We ran DFT (r2SCAN) on ScHfCu2Al4 in Amm2 and found that its number of 3d electrons per scandium atom in filled states is 1.9, its scandium 3d band centre (filled states only, Fermi level at zero) is -2.09 eV, its number of 5d electrons per hafnium atom in filled states is 3.2, its hafnium 5d band centre (filled states only, Fermi level at zero) is -2.38 eV, its number of 3d electrons per copper atom in filled states is 9.7 and its copper 3d band centre (filled states only, Fermi level at zero) is -4.24 eV. When V6RhGe in Pm-3 is calculated with DFT (r2SCAN), the number of 4p electrons per germanium atom in filled states is 3.2 and the germanium 4p band centre (filled states only, Fermi level at zero) is -4.04 eV. We ran DFT (r2SCAN) on Rb3YF6 in I4/mmm and found that its number of 4p electrons per rubidium atom in filled states is 6.0, its occupied Rb 4p band center relative to the valence band maximum is -7.74 eV, its number of 4d electrons per yttrium atom in filled states is 1.0, its occupied Y 4d band center relative to the valence band maximum is -1.51 eV, its number of 2p electrons per fluorine atom in filled states is 5.7 and its occupied F 2p band center relative to the valence band maximum is -0.94 eV. We ran DFT (r2SCAN) on BaAg2Sn2 in C2/m and found that its number of 5p electrons per barium atom in filled states is 6.0, its barium 5p band centre (filled states only, Fermi level at zero) is -13.67 eV, its number of 4d electrons per silver atom in filled states is 9.8, its silver 4d band centre (filled states only, Fermi level at zero) is -4.91 eV, its number of 5s electrons per tin atom in filled states is 1.6 and its tin 5s band centre (filled states only, Fermi level at zero) is -7.30 eV. When C6H9N5O4 in P-1 is calculated with r2SCAN+rVV10, the number of 2p electrons per carbon atom in filled states is 2.1, the occupied C 2p band center relative to the valence band maximum is -5.87 eV, the number of 1s electrons per hydrogen atom in filled states is 0.6, the occupied H 1s band center relative to the valence band maximum is -6.79 eV, the number of 2p electrons per oxygen atom in filled states is 4.7 and the occupied O 2p band center relative to the valence band maximum is -3.39 eV. We ran DFT (r2SCAN) on Fe2Pd6B in Fm-3m and found that its number of 3d electrons per iron atom in filled states is 6.3, its iron 3d band centre (filled states only, Fermi level at zero) is -3.98 eV, its number of 4d electrons per palladium atom in filled states is 9.3, its palladium 4d band centre (filled states only, Fermi level at zero) is -3.46 eV, its number of 2p electrons per boron atom in filled states is 2.3 and its boron 2p band centre (filled states only, Fermi level at zero) is -5.58 eV. When HfTi4N4 in I4/m is calculated with DFT (r2SCAN), the number of 5d electrons per hafnium atom in filled states is 2.7, the hafnium 5d band centre (filled states only, Fermi level at zero) is -3.21 eV, the number of 3d electrons per titanium atom in filled states is 2.6, the titanium 3d band centre (filled states only, Fermi level at zero) is -3.42 eV, the number of 2p electrons per nitrogen atom in filled states is 4.2 and the nitrogen 2p band centre (filled states only, Fermi level at zero) is -5.58 eV. When Sr3Al2VO9 in P-3m1 is calculated with DFT (r2SCAN), the number of 3p electrons per aluminum atom in filled states is 0.6, the aluminum 3p band centre (filled states only, Fermi level at zero) is -4.04 eV, the number of 3d electrons per vanadium atom in filled states is 2.9, the vanadium 3d band centre (filled states only, Fermi level at zero) is -3.94 eV, the number of 2p electrons per oxygen atom in filled states is 5.1 and the oxygen 2p band centre (filled states only, Fermi level at zero) is -2.38 eV. When ZnGa6Sn in P-1 is calculated with DFT (r2SCAN), the number of 3d electrons per zinc atom in filled states is 9.9, the zinc 3d band centre (filled states only, Fermi level at zero) is -7.83 eV, the number of 4s electrons per gallium atom in filled states is 1.2, the gallium 4s band centre (filled states only, Fermi level at zero) is -5.77 eV, the number of 4p electrons per gallium atom in filled states is 2.0 and the gallium 4p band centre (filled states only, Fermi level at zero) is -3.96 eV. When IrPtZn5 in P4/mmm is calculated with DFT (r2SCAN), the number of 5d electrons per iridium atom in filled states is 8.7, the iridium 5d band centre (filled states only, Fermi level at zero) is -2.64 eV, the number of 5d electrons per platinum atom in filled states is 9.5, the platinum 5d band centre (filled states only, Fermi level at zero) is -3.23 eV, the number of 3d electrons per zinc atom in filled states is 10 and the zinc 3d band centre (filled states only, Fermi level at zero) is -7.45 eV. When NdSe2 in P21/c is calculated with r2SCAN+rVV10, the number of 5d electrons per neodymium atom in filled states is 1.9, the number of 4p electrons per selenium atom in filled states is 4.5 and the occupied Se 4p band center relative to the valence band maximum is -3.06 eV. When LaPd4Sb in Cmmm is calculated with DFT (r2SCAN), the number of 5d electrons per lanthanum atom in filled states is 1.9, the lanthanum 5d band centre (filled states only, Fermi level at zero) is -2.92 eV, the number of 4f electrons per lanthanum atom in filled states is 0.2, the lanthanum 4f band centre (filled states only, Fermi level at zero) is -2.38 eV, the number of 4d electrons per palladium atom in filled states is 9.3 and the palladium 4d band centre (filled states only, Fermi level at zero) is -3.10 eV. When CaBiO3 in C2/c is calculated with DFT (r2SCAN), the number of 6s electrons per bismuth atom in filled states is 1.4, the occupied Bi 6s band center relative to the valence band maximum is -8.73 eV, the number of 6p electrons per bismuth atom in filled states is 1.2, the occupied Bi 6p band center relative to the valence band maximum is -4.25 eV, the number of 2p electrons per oxygen atom in filled states is 5.1 and the occupied O 2p band center relative to the valence band maximum is -2.51 eV. When HfZr2Ni4P4 in Pm is calculated with DFT (r2SCAN), the number of 3p electrons per phosphorus atom in filled states is 3.8 and the phosphorus 3p band centre (filled states only, Fermi level at zero) is -4.68 eV. We ran r2SCAN+U on MnP3O9 in Pccn and found that its number of 3d electrons per manganese atom in filled states is 4.8, its occupied Mn 3d band center relative to the valence band maximum is -3.52 eV, its number of 3p electrons per phosphorus atom in filled states is 1.0, its occupied P 3p band center relative to the valence band maximum is -6.25 eV, its number of 2p electrons per oxygen atom in filled states is 4.9 and its occupied O 2p band center relative to the valence band maximum is -3.73 eV. We ran DFT (r2SCAN) on Sc2Sn3Bi in I41/amd and found that its number of 6s electrons per bismuth atom in filled states is 1.7, its bismuth 6s band centre (filled states only, Fermi level at zero) is -11.14 eV, its number of 6p electrons per bismuth atom in filled states is 3.3 and its bismuth 6p band centre (filled states only, Fermi level at zero) is -3.37 eV.